{"compound": "Ti2Te", "space_group": "P63/mmc", "method": "RPA@r2SCAN", "formation energy [eV atom⁻¹]": -0.36}